Calculated properties

1. a-SiO2 with 4.1 surface OH sites per nm², band of the Si-O stretch of OH bonded to Si (mixed with the Si-O stretch of O bonded to Hf and Si; 2 modes per cell) at the reacting site after the step O-H* + O-Hf(C5H5)(NMe2)2* → (O)2Hf(C5H5)(NMe2)* + HNMe2 (earlier: HfCp(NMe2)3 binds at O-H and loses NMe2 as HNMe2), lateral cell size 1.5 nm²: GGA-PBEsol (remark: not checked against measurements; one small patch, and a learned potential made the glass; the product may have lower forms; rough, from few k-points) IR intensity per cell summed over both in-plane directions 780 km/mol